DFT results

Compound, Symmetry, Theory, Remark, Magnetic moment [μB per atom]
monoclinic magnesium diarsenate, C2, DFT-r2SCAN, -, 0.00
ZrFe3, R-3m, DFT-r2SCAN, -, 1.50
Sc3SiN, Cmcm, DFT-r2SCAN, the magnetic order is undecided, 0.08
tetragonal YTlSn intermetallic, I41/amd, r²SCAN+rVV10, -, 0.00
monoclinic AsTeSe4, C2/m, vdW-DF-cx, -, 0.00
orthorhombic Ti5Nb3 intermetallic, Pmm2, DFT-r2SCAN, -, 0.00
tetragonal Sr4CaO5 (strontium calcium oxide), I4/m, PBE0, -, 0.00
CdSb2O6, P-31m, r²SCAN+rVV10, -, 0.00
tetragonal Pd2InO4 (palladium indium oxide), I41/a, DFT-r2SCAN, -, 0.00
orthorhombic chromous orthosilicate, Fddd, r²SCAN+U, -, 0.00
tetragonal hafnium silicon selenide, P4/nmm, DFT-r2SCAN, -, 0.00
rhombohedral trilithium hexafluoroferrate, R-3, DFT-r2SCAN, the magnetic order is undecided, 0.00